aqueous [In(C2H6O2)(H2O)5]³⁺ (octahedral, singlet, ligand bound by 1 alcohol OH, protonated at alcohol O and coordinated alcohol O; ligand, in any protonation state: ethylene glycol) was studied in B3LYP-D4/C-PCM with 12 explicit outer waters (remark: a species may have a lower form), where its mean bond length from In to the ligand's alcohol OH equals 2.220 Å, its mean In–O(H2O) bond length equals 2.197 Å, its number of hydrogen bonds donated to outer-sphere water molecules equals 10 and its number of hydrogen bonds donated to the solute by outer-shell water molecules equals 2.